Calculated properties

MoO<sub>2</sub>Cl<sub>2</sub> (g) + 3 HCOOH (g) = Mo (s) + 3 CO<sub>2</sub> (g) + 2 HCl (g) + 2 H<sub>2</sub>O (g) / RPBE//rev-vdW-DF2 (remark: this method missed its lab check, putting depositions too far uphill) / electronic reaction energy: 0.39 eV / reaction free energy with each gas at 1 bar (200 °C): -1.53 eV / reaction free energy with each gas at 1 bar (300 °C): -1.89 eV / reaction free energy with each gas at 1 bar (400 °C): -2.25 eV
reaction Ru(EtCp)(dmpd)(g) + 7 N2H4(g) → Ru(s) + 14 HCN(g) + 17 H2(g), dmpd: 2,4-dimethylpentadienyl / RPBE//rev-vdW-DF2 (remark: this method missed its lab check, putting depositions too far uphill) / electronic reaction energy: 14.58 eV / reaction free energy with each gas at 1 bar (200 °C): -5.48 eV / reaction free energy with each gas at 1 bar (300 °C): -8.69 eV / reaction free energy with each gas at 1 bar (400 °C): -11.96 eV